DFT results

formula, space group, case, method, electron effective mass m* [m0], measured
CdS, P6_3mc, -, GGA-PBEsol, 0.11, CdS (phase not stated): electron mass 0.2 m_e (isotropic)
B3Sb2As, Imm2, -, GGA-PBE, 0.30, -
CsCl-type CsBr, -, at 2 gigapascals, r2SCAN+D3(BJ), 0.50, -
TiPdGe, F-43m, -, TASK, 1.19, -